Calculated properties

1. hexagonal Y3CuAl5 in P-62m, #189, (10-10) facet, film 18.1 angstroms in thickness: PBEsol electronic DOS in a window of about ±0.2 eV centered on the Fermi energy 0.431 states/eV per atom
2. Ba3Zn4Ga2 in C2/m: HSE03 electronic DOS in a window of about ±0.4 eV centered on the Fermi energy 0.677 states/eV per atom
3. tetragonal GdAg2 in I4/mmm, #139, point defect Zr_Gd, substituted fraction x = 1/9: r2SCAN ΔE_sub 0.74 eV
4. CsRbTlSb in Imm2: PBEsol mean atomic volume 41.6 Å^3/atom
5. Pd2ZnIn2, film, in (100) orientation,, film thickness ~10 Å, plane indexed on the ordered lattice, Mg replacing the outermost In atoms: HISS+SOC electronic DOS in a window of about ±0.2 eV centered on the Fermi energy 0.249 states/eV per atom
6. BaCaSi in Pnma, (100) surface, 4.2 Å film: r2SCAN+rVV10 E_surf 0.63 J/m2
7. Au6Cu5In, film, in (001) orientation,, approx. thickness: 13 Å, orientation: {110} (parent cubic basis): HSE06 calculated energy gap 0.00 eV
8. tetragonal beryllium dihydride in I-42d, #122, point defect V_H⁰, calculated in a cell of 48 atoms: r2SCAN+D4 net μ_spin per cell 1 μB, largest on-site spin moment 0.180 μB
9. tetragonal MgPd4In3 in I4/mmm, #139, point defect Zn_Mg, substituted fraction x = 1/4: r2SCAN ΔE_sub 0.66 eV
10. monoclinic lutetium(III) oxide, point defect Lu_i⁰, lutetium-rich, 30 atoms/cell: MACE-MPA-0+D3(BJ) (machine-learned potential) formation enthalpy 2.89 eV
11. tetragonal CaLaSe2 in I4_1/amd, #141, (001) facet, film 11.9 angstroms in thickness: r2SCAN+SOC calculated energy gap 0.00 eV
12. MgSi2O5 in Cmcm, (001) surface, 4.8 Å film: r2SCAN+D3(BJ)-ATM ionization energy 7.37 eV